We ran r2SCAN+D3(BJ) on Hf2ZrSe3Te3 (P3m1, no. 156) and found that its density of electronic states g(E) within roughly 0.4 eV on either side of the Fermi level is 0.171 states/eV per atom.

We ran PBEsol on Hf2TaNbN4 (P3m1, no. 156) and found that its density of electronic states g(E) within roughly 0.4 eV on either side of the Fermi level is 0.269 states/eV per atom.

When W2Ni3Si Laves phase is calculated with PBEsol, the density of electronic states g(E) within roughly 0.4 eV on either side of the Fermi level is 0.942 states/eV per atom.

When CoPt2Cu (Pmmm, no. 47) is calculated with PBE, the density of electronic states g(E) within roughly 0.4 eV on either side of the Fermi level is 0.963 states/eV per atom, the spin polarization around the Fermi energy is -50.02 % and the largest on-site spin moment is 2.002 Bohr magnetons.

When Cu_{Sb}^0 in SrCuSb (P6_3/mmc, no. 194) (calculated in a cell of 24 atoms) is calculated with r2SCAN (remark: doubtful), the density of electronic states g(E) within roughly 0.4 eV on either side of the Fermi level is 0.201 states/eV per atom.

We ran RPBE on N substituting for S (4-fold site) in covellite CuS (P63/mmc) (5.56% N) and found that its density of electronic states g(E) within roughly 0.4 eV on either side of the Fermi level is 0.331 states/eV per atom.

When V_{C}^0 in Zr4CN3 (Pmmm, no. 47) (calculated in a cell of 32 atoms) is calculated with r2SCAN, the density of electronic states g(E) within roughly 0.4 eV on either side of the Fermi level is 0.324 states/eV per atom.

We ran LDA on rutile tungsten dioxide and found that its density of electronic states g(E) within roughly 0.4 eV on either side of the Fermi level is 0.319 states/eV per atom.